Task: estimate the GGA-PBEsol result for CsTl2TaSe4 (I-42m).
Answer: c13 6.32 GPa, c33 30.22 GPa, c44 2.69 GPa, Poisson's ratio (Voigt–Reuss–Hill average) 0.353 and polycrystalline longitudinal elastic wave velocity v_l 2.048 km s⁻¹